Simulation summary

WNi4P16 (space group C2/c), wavelength: 633, thickness: 10 by r²SCAN => volume-normalized absorption cross-section of a small spherical particle in water, averaged over λ = 400–700 nm 9.1 μm² per μm³, volume-normalized absorption cross-section of a small spherical particle in water, averaged over λ = 700–1350 nm 5.4 μm² per μm³, mean interband contribution to Im ε between 800 and 2500 nm 27.2
Y4NbTe5 (space group I4/m), wavelength: 633, thickness: 10 by r²SCAN => volume-normalized absorption cross-section of a small spherical particle in water, averaged over λ = 400–700 nm 27.7 μm² per μm³, volume-normalized absorption cross-section of a small spherical particle in water, averaged over λ = 700–1350 nm 12.4 μm² per μm³, mean interband contribution to Im ε between 800 and 2500 nm 18.5